Computed values

hydrogen-terminated Si(110) surface, reaction PH3(g) + H* → PH2* + H2(g) (exchange with a surface group; the two bonds swap partners) at a surface Si atom, periodic surface cell, 1.25 nm² by r2SCAN+rVV10 (remark: not checked against measurements) -> adsorption energy before reaction (negative if bound) -0.14 eV, reaction energy (from the separated reactants to the separated products) -0.17 eV, reaction energy (from the separated reactants to the adsorbed products, before desorption) -0.19 eV, desorption energy of the gaseous product 0.03 eV
α-cristobalite SiO2(101) surface with 4.9 single silanol groups/nm², reaction O-Si(OEt)3* + H → O-Si(OEt)2(OCHMe)* + H2 (hydrogen abstraction by a radical; following O-H* + Si(OEt)4 → O-Si(OEt)3* + EtOH; the grafted Si is bonded to one O of the surface), slab area 1.63 nm² per cell by HSE06-D3(BJ)//r2SCAN+rVV10 with a CCSD(T) cluster correction (remark: not checked against measurements; no other adsorption site was searched) -> adsorption energy before reaction (negative if bound) 0.06 eV
clean silicon (001) surface with a 2×1 reconstruction, reaction C2H4(g) → C2H4* (addition to dangling bonds; one C atom bonds to each site) at the two atoms of one dimer (bare Ge and bare Ge), periodic surface cell, 2.36 nm² by RPBE//r2SCAN+rVV10 (remark: not checked against measurements) -> adsorption energy before reaction (negative if bound) -0.16 eV, reaction energy (from the separated reactants to the product) -0.62 eV
a-Si3N4 with 4.3 NH2/nm² and 4.3 NH/nm², etch step (*N)3Si(NH2) + HF(g) → (*N)2SiF(NH2) + *NH (HF breaking the Si-N back bond), at the Si atom initially coordinated to four N atoms at 1.73, 1.73, 1.79 and 1.79 Å, breaking the 1.79 Å bond, 1.16 nm² supercell by r2SCAN+rVV10 (remark: not checked against measurements; one patch of a glass that a learned potential made; one site of one small amorphous model; the surface is metastable, as it has a lower form) -> adsorption energy before reaction (negative if bound) -0.75 eV, reaction energy (from the separated reactants to the product, at the best site found) -2.14 eV
otherwise H-covered 4H-SiC(000-1), reaction SiHCl3(g) → SiCl3* + H* (dissociative adsorption) at two neighbouring top atoms (bare C and bare C), 0.98 nm² cell by rev-vdW-DF2//r2SCAN+rVV10 (remark: not checked against measurements) -> adsorption energy before reaction (negative if bound) -0.41 eV, reaction energy (from the separated reactants to the product) -4.41 eV